Computed values

PBE0-D3(BJ)//ωB97X-D3(BJ) gives gaseous GeCl2 (name: germanium dichloride) a vertical ionization energy of 10.35 eV. transition-state theory on HSE06-D3(BJ)//r2SCAN+rVV10 predicts that the reaction O-[C5H13O2Si]* + HfCl4 → O-HfCl3* + [C5H13O2Si]Cl* at a full inhibitor layer of trimethoxy(propyl)silane (bound by Si(nPr)(OMe)3 + H* → SiC5H13O2* + CH4O; 2.0 per nm²) on non-crystalline TiO2 with 4.1 surface OH groups per square nanometer (1.46 nm² surface unit cell, gas-phase pressure of 10 Pa) (remark: not checked against measurements; from a constrained structure, not a true saddle; one patch of a glass that a learned potential made; the product can fall back, so it assumes a further step that takes 1 s; the top may be a constrained point on the way into the layer; with estimated vibrations) has a log10 of the net rate per site in s⁻¹ at 150 °C, ignoring competing reactions of -7.4, a log10 of the net rate per site in s⁻¹ at 250 °C, ignoring competing reactions of -6.9 and a log10 of the net rate per site in s⁻¹ at 350 °C, ignoring competing reactions of -8.1. harmonic transition-state theory on rev-vdW-DF2 gives the reaction cyclo[CH2CH2CH2CH2CH2]* → cyclo[CH2CH2CH2CH2CH]* + H* on Si-terminated CoSi2(111) (remark: this method missed its lab check on barriers) a base-10 logarithm of the forward reaction rate constant in s⁻¹ at 200 °C of 1.9, a base-10 logarithm of the forward reaction rate constant in s⁻¹ at 300 °C of 3.6, a base-10 logarithm of the forward reaction rate constant in s⁻¹ at 400 °C of 4.8, a base-10 logarithm of the per-site reverse rate constant in s⁻¹ at 300 °C and unit coverages of 2.8 and a log10 of the reactive sticking coefficient at 300 °C of -8.9. a mean-field microkinetic model on optB88-vdW//rev-vdW-DF2 (worse than guessing on published processes) gives thermal ALD, film: WSi2, starting surface: tetragonal WSi2(112), Si-terminated, pulse sequence: WBr5, Si2H6 (doses: 10 Pa for 2 s then 100 Pa for 10 s, with 5 s purges) (remark: this model missed its lab check; growth from the precursor alone may be false; some by-products' volatility is assumed; saturation is unsure, as dense layers rebuild the surface; etching; that may be false, as this functional puts deposition too far uphill; the amount may depend on the film's assumed reach) a net Si growth per cycle at 400 °C of -2.7 atoms/nm² and a net W growth per cycle at 400 °C of -1.4 atoms/nm². LDA on r2SCAN+rVV10 geometries predicts that a free-standing (100) slab of polar orthorhombic (Pca21) Hf0.5Zr0.5O2 with 6 cation layers (c as the polar axis, Hf layers alternating with Zr layers, each surface carrying 4 adsorbed H2O per 26 Å²) (remark: the same calculation in r2SCAN+rVV10 missed its lab check) has a surface energy γ (mean of both faces, relative to the crystal and free H2O at 0 K) of -1.76 J/m^2 and an adsorption energy per H2O relative to the bare film (negative if favorable) of -1.427 eV. DFT (LDA) gives tetragonal (P42/nmc) HfO2 with Ce on 6.25% of the cation sites, the dopants occupying adjacent cation planes in turn, normal to the b axis of the polar phase (no applied stress or strain, modeled with a Hf30Ce2O64 cell) a smallest pseudocubic lattice constant of 5.027 Å, a bpc (apc ≤ bpc ≤ cpc) of 5.028 Å and a maximum pseudocubic lattice parameter of 5.116 Å. RPBE//rev-vdW-DF2 gives the reaction SiIN(CH3)2* → N(CH3)2* + SiI* on Si-terminated Mo3Si(110) (remark: not checked against measurements) an energy of reaction with all species adsorbed separately of 0.18 eV. transition-state theory on ωB97M-V//r2SCAN+rVV10 gives the reaction O-H* + Ru(PhEt)(Et-chd) → O-Ru(PhEt)(Et-chd·H)* (Ru(PhEt)(Et-chd) = (1-ethyl-1,4-cyclohexadiene)(ethylbenzene)ruthenium) on non-crystalline Ta2O5 with 4.7 surface OH groups per square nanometer (1.27 nm² surface unit cell, gas-phase pressure of 10 Pa) (remark: r2SCAN+rVV10 missed its lab check on sticking probabilities; a lower path may exist; a structure isn't fully relaxed; one patch of a glass that a learned potential made; the path runs on past a lower product; the slab has a lower form; with estimated vibrations) a log kb (base 10, backward reaction, s⁻¹) at 250 °C of 11.5. PBE0-D3(BJ)/SMD//B3LYP-D4 gives the aqueous cleavage of the Si-N bond of Si(OH)3-N(SiH3)2 (a cluster model of silicon nitride) by water (helped by HF) (3 further explicit waters, etchant at 1 mol/L, associative path) (remark: this method missed its lab check; the change with temperature is unreliable; ωB97M-V's Si-N barriers are far below those from measured etch rates) a log10(k_Eyring/s⁻¹) per bond at 80 °C with 1 mol/L etchant of -1.5. HSE06 on r2SCAN geometries gives an O atom (bonded to 1 In and 2 Ga; 2.21 Å from the defect) at interstitial H (charge -1; as a hydroxyl; nearest metals In at 2.6 Å, In at 2.6 Å, Ga at 2.7 Å, Zn at 2.8 Å and In at 3.1 Å) in amorphous 3:1:2 indium-gallium-zinc oxide (remark: such values missed their lab check; a learned potential made the glass; it may ionize in a larger cell; metals trap two of the electrons, and in HSE06 such forms are almost never as stable as charge +1) a ¹⁷O quadrupolar coupling constant C_Q of 5.97 MHz. DFT-PBEsol predicts that the band of the twist of CH2 bonded to C and N (3 modes per cell) at the reacting site after the step Si-H* + Hf(NEtMe)4 → Si-Hf(NEtMe)3* + HNEtMe on H-terminated Si(100)-(2×1) (one H per dimer atom) (in-plane cell area of 1.2 nm²) (remark: the product may have lower forms) has a harmonic band position averaged over modes with intensities as weights of 1279 cm⁻¹. B2GP-PLYP-D3(BJ)//ωB97X-D3(BJ) gives dissociative ionization of gaseous HfCl(NH2) to HfCl⁺ + NH2 + 2e⁻ by electron impact (remark: not checked against measurements; the spin-orbit correction may lower a closed shell slightly too much) a thermodynamic threshold (T = 0 K) of 11.57 eV. DFT-PBEsol gives polar orthorhombic (Pca21) Hf0.5Zr0.5O2 with Gd on 6.25% of the cation sites and compensating vacancies on 1.56% of the O sites ((001) film at 0% biaxial strain, one quasi-random Hf15Zr15Gd2O63 cell, uniform polarization reversal through the tetragonal structure) (remark: the same calculation in r2SCAN+rVV10 missed its lab check; real films switch at far lower fields) an intrinsic Ec from the steepest slope of the path (forward) of 10.7 MV/cm and an Ec,int from the path's maximum slope, backward direction of 7.1 MV/cm. optB88-vdW//rev-vdW-DF2 predicts that the reaction Ni(tmeda)Cl2* + SiH3* → Ni(tmeda)Cl* + SiH3Cl* on Ni-terminated δ-Ni2Si(100) (axes b < a < c) (tmeda: tetramethylethylenediamine) (remark: this method puts whole depositions too far uphill) has an energy of reaction with all species adsorbed separately of -0.72 eV. HSE06 on r2SCAN geometries gives an extra Li atom in fluorosilicate glass (SiOF) with 7% F (charge +1, Fermi level at mid-gap, mean over cells' lowest sites) (remark: not checked against measurements; the glass is a bond-switching model) a solution energy relative to a free lithium atom of -3.72 eV. rev-vdW-DF2//r2SCAN+rVV10 predicts that the reaction Ru(tmm)(CO)3 → Ru(tmm)(CO)2* + CO* (Ru(tmm)(CO)3 = tricarbonyl(trimethylenemethane)ruthenium) at a full inhibitor layer of CF3COOH (bound by CF3COOH → C2O2F3* + ½ H2; 6.1 per nm²) on bare Cu(111) slab (A = 1.48 nm² per cell) (remark: not checked against measurements; a surface atom is drawn up, over an unknown barrier) has a reaction energy before product desorption, relative to the separated reactants of 1.66 eV. optB88-vdW//r2SCAN+rVV10 predicts that RuO4 adsorbed on a full inhibitor layer of CF3COOH (bound by CF3COOH → C2O2F3* + ½ H2; 6.3 per nm²) on bare Ru(0001) slab (A = 1.57 nm² per cell) (remark: not checked against measurements; it binds more strongly between the inhibitors) has an energy change on adsorption of the intact molecule (negative if bound) of -0.33 eV. DFT-PBEsol predicts that Al2BaSi2 (Pnma) (at the r2SCAN equilibrium geometry, lattice constants ordered b < a < c) has a resistivity–mean free path product for transport along a, constant-λ approximation of 119 ×10⁻¹⁶ Ω m², a resistivity–mean free path product for transport along b, constant-λ approximation of 63.9 ×10⁻¹⁶ Ω m², a ρλ along the c axis at constant λ of 206 ×10⁻¹⁶ Ω m² and a resistivity-mean free path product ρλ in the constant-λ approximation (from the orientationally averaged conductivity) of 104 ×10⁻¹⁶ Ω m². HISS + transition-state theory with a kT/h prefactor gives an N dangling bond (backed by two Si) near the interface of Si3N4 on Si(001) (4.3 Å into the amorphous Si3N4 from interface 2, total charge 0, reaction: N• + H2 → N-H + H) (remark: one path at one site in one model; not checked against measurements) a log10 of the reverse-reaction rate per second with zero-point vibrational energy correction, 125 °C of 3.9 and a log10 of the reverse-reaction rate per second with zero-point vibrational energy correction, 400 °C of 7.8. DD-r2SCAN gives Tc on Hf's site in monoclinic HfO2 (P21/c) (net spin 0 μB at charge +3 and 1 μB at charge +2) (remark: such values missed their lab check) a Franck–Condon energy EFC in final charge state +3, from the ground-state geometry of initial charge state +2 of 0.85 eV, a dimensionless Huang–Rhys coupling constant S for the defect relaxing in charge state +3 from its charge +2 geometry of 21, an effective vibrational energy ħΩ of the charge +3 state along the +3/+2 configuration coordinate of 32 meV, a Franck–Condon energy EFC in final charge state +2, from the ground-state geometry of initial charge state +3 of 0.96 eV, a dimensionless Huang–Rhys coupling constant S for the defect relaxing in charge state +2 from its charge +3 geometry of 24 and an effective vibrational energy ħΩ of the charge +2 state along the +3/+2 configuration coordinate of 33 meV. PW6B95-D3(BJ)//ωB97X-D3(BJ) predicts that the insertion channel of the gas-phase SiH2 + SiH4 reaction leading to Si2H6 (remark: the same calculation in ωB97M-V missed its lab check on activation energies; part of the path wasn't followed, so the barrier may be higher) has a singlet TS enthalpy at 298 K with respect to the isolated reactants of -44.8 kJ/mol. ωB97M-V//ωB97X-D3(BJ) gives the gas-phase dissociation AlMe(SH)⁻ → Al(SH) + CH3⁻ (remark: not checked against measurements) an E_diss at 0 K of 3.02 eV. PBE0-D3(BJ) gives the gas-phase reaction GeH3(NiPr2) → GeH3(NHiPr) + propene (remark: not checked against measurements) a reaction enthalpy at 298 K of 70.0 kJ/mol and a reaction entropy change at 298 K, 1 bar of 187 J/(mol K). rev-vdW-DF2 predicts that monolayer BN on a polar monolayer of α-In2Se3-type Al2Se3 (√7×√7 on √3×√3 cells, rotated by 11°, the polar layer strained to fit, the polar layer's dipole towards BN, which lies on its fourfold side) (remark: not checked against measurements) has an Ev(BN) − Ev(polar layer) of -1.079 eV and a valence band maximum of BN relative to the vacuum level below the polar layer of -7.843 eV. optB86b-vdW on r2SCAN geometries predicts that dissolved Al in NbN (P-6m2) (rich limits set by the pure elements or spontaneous vacancies, ignoring other compounds) (remark: not checked against measurements) has an equilibrium activation energy for diffusion by the interstitial mechanism, relative to its most stable site (Nb-rich limit) of 8.09 eV and an equilibrium activation energy for diffusion by the interstitial mechanism, relative to its most stable site (N-rich limit) of 10.76 eV. scalar-relativistic CCSD(T) predicts that a pair of neutral Rb and Sb atoms in vacuum (state: lowest found, energy reference: free atoms) (remark: not checked against measurements) has a pair potential V(r) at r = 0.4 Å of 5291.3 eV, a pair potential V(r) at r = 0.45 Å of 3747.9 eV, a pair potential V(r) at r = 0.5 Å of 2746.9 eV, a pair potential V(r) at r = 0.6 Å of 1589.1 eV, a pair potential V(r) at r = 0.7 Å of 962.3 eV and a pair potential V(r) at r = 0.8 Å of 584.6 eV. rev-vdW-DF2 predicts that the formation of MoON* and H* from MoO(NH)* on the Mo/N-terminated β-Mo2N(001) slab has a dTS(N-H), breaking bond of 1.54 Å, an imaginary frequency of the transition state (magnitude, rigid slab) of 1323 cm⁻¹, a q_Bader(ads) at the TS of -1.14 e and a ΔZPE‡ (forward) of -0.17 eV. optB88-vdW//rev-vdW-DF2 predicts that O3* dissociation to O2* + O* at the (111) surface of nickel (remark: the same calculation in rev-vdW-DF2 missed its lab check; it probably has a faster way to split; no saddle, as the path falls straight to the products) has an Ea,app along the proposed path (gas-phase reactant as reference) of -2.58 eV. transition-state theory on ωB97M-V//r2SCAN+rVV10 gives the reaction [C4H11O3Si]* + Ru(tmm)(CO)3 → [C4H11O3Si]Ru(tmm)(CO)2* + CO (Ru(tmm)(CO)3 = tricarbonyl(trimethylenemethane)ruthenium) at a full inhibitor layer of butyltrihydroxysilane (bound by Si(nBu)(OH)3 → SiC4H11O3* + H*; 2.8 per nm²), less one molecule per cell, on model SiOCH: methylated a-SiO2, 2.8 Si-CH3 nm⁻², 1.4 OH nm⁻² (1.45 nm² surface unit cell, gas-phase pressure of 10 Pa) (remark: not checked against measurements; an unconfirmed saddle; one patch of a glass that a learned potential made; the slab may have a lower form; with estimated vibrations) a log10 of the net rate per site in s⁻¹ at 150 °C, ignoring competing reactions of -14.3, a log10 of the net rate per site in s⁻¹ at 250 °C, ignoring competing reactions of -11.7 and a log10 of the net rate per site in s⁻¹ at 350 °C, ignoring competing reactions of -9.9. DFT-r2SCAN gives amorphous In-Ge oxide (In:Ge = 5:1) (remark: a learned potential made the glass; not checked against measurements) a mean In–O bond length, d(In–O) of 2.188 Å, a mean Ge–O bond length, d(Ge–O) of 1.791 Å, an average CN of In of 5.57, an average CN of Ge of 4.30 and an average CN of O of 3.39. DD-PBE0 gives interstitial hydrogen in amorphous InGaZnO4 quenched at 270 K/ps (sample #5 (168 atoms), Fermi level at the CBM, relative to ½H2) (remark: a learned potential made the glass; the activation energy is too high, to judge by measurements; the highest saddle's energy is only estimated) an E_form,min + E_mig (long-range), charge +1 of 0.50 eV. r2SCAN-D4//ωB97X-D3(BJ) predicts that the gas-phase dissociation RuH(PF3)3 → RuH(PF3)2 + PF3 (remark: not checked against measurements) has a bond strength (BDE, 0 K) of 1.79 eV.